Calculated properties

Compound  Space group  Case  Method  Remark  Result
baddeleyite-type HfO<sub>2</sub>  -  C<sub>O</sub> center, O site, CN = 4 (Hf), d<sub>avg</sub> = 2.20 Å, M = 1 μB (q = +1), 0 μB (q = 0), metastable at q = +1  DD-r2SCAN  one charge is never the lowest (negative U)  mass-weighted displacement ΔQ between the charge states (+1/0) 2.95 amu^½ Å; largest displacement of an atom between the charge states (+1/0) 0.17 Å
monoclinic Ga<sub>2</sub>O<sub>3</sub>  -  nearest-neighbor V<sub>O</sub>–V<sub>O</sub> pair, O sites: CN = 3 to Ga, d<sub>avg</sub> = 1.91 Å, and CN = 3 to Ga, d<sub>avg</sub> = 1.87 Å, M = 1 μB (q = +1), 0 μB (q = 0), metastable at q = 0  r²SCAN  one charge is never the lowest (negative U)  mass-weighted displacement ΔQ between the charge states (+1/0) 3.90 amu^½ Å; largest displacement of an atom between the charge states (+1/0) 0.30 Å
quartz (SiO<sub>2</sub>)  P3<sub>2</sub>21  O<sub>i</sub> center, spin state with total moment 1 μB for defect charge -1 and 0 μB for defect charge -2, metastable form of the defect at charge -1  DD-r2SCAN  -  mass-weighted displacement ΔQ between the charge states (-1/-2) 3.68 amu^½ Å; largest displacement of an atom between the charge states (-1/-2) 0.27 Å
diamond cubic Si  -  nearest-neighbor V<sub>Si</sub>–V<sub>Si</sub> pair, spin-polarized, total moment 1 μB at charge state -1 and 0 μB at charge state -2  r²SCAN  the spin is unsure; may be a broken-symmetry spin state  mass-weighted displacement ΔQ between the charge states (-1/-2) 2.59 amu^½ Å; largest displacement of an atom between the charge states (-1/-2) 0.21 Å
interstitial H near the interface of SiO2 on Si(001) (model 2)  -  5.3 Å into the amorphous SiO2 from interface 1, bonded to 1 O at charge +1, bonded to 1 Si at charge -1  HSE  one site in one model; one charge is only metastable; this method missed its lab check; includes rebonding  mass-weighted displacement ΔQ between the charge states (+1/0) 3.9 amu^½ Å
β-Si3N4  P63/m  Sn on Si's site, net spin 1 μB at charge -1 and 0 μB at charge -2  HSE  one charge is never the lowest (negative U); it has rearranged away from the named sites  mass-weighted displacement ΔQ between the charge states (-1/-2) 15.71 amu^½ Å; largest displacement of an atom between the charge states (-1/-2) 1.39 Å
wurtzite GaN  P63mc  Cd on Ga's site next to a vacancy of N, net spin 0 μB at charge +2 and 1 μB at charge +1  HSE  one charge is never the lowest (negative U)  mass-weighted displacement ΔQ between the charge states (+2/+1) 4.61 amu^½ Å; largest displacement of an atom between the charge states (+2/+1) 0.30 Å
4H-SiC  P6<sub>3</sub>mc  Re<sub>Si</sub> center, at the k site of Si, total magnetic moment 1 μ_B for q = +2 and 2 μ_B for q = +1  HSE  -  mass-weighted displacement ΔQ between the charge states (+2/+1) 0.58 amu^½ Å; largest displacement of an atom between the charge states (+2/+1) 0.06 Å
alpha-Al<sub>2</sub>O<sub>3</sub>  -  Fe<sub>Al</sub> center, spin state with total moment 2 μB for defect charge +1 and 3 μB for defect charge 0, metastable form of the defect at charge 0  r²SCAN  a lower electronic state was found  mass-weighted displacement ΔQ between the charge states (+1/0) 1.25 amu^½ Å; largest displacement of an atom between the charge states (+1/0) 0.15 Å
zinc-blende Si<sub>0.5</sub>Ge<sub>0.5</sub>  F-43m  Hg<sub>Si</sub> center, ordered alloy, total magnetic moment 2 μB for q = 0 and 1 μB for q = -1  HSE  the spin is unsure  mass-weighted displacement ΔQ between the charge states (0/-1) 2.29 amu^½ Å; largest displacement of an atom between the charge states (0/-1) 0.10 Å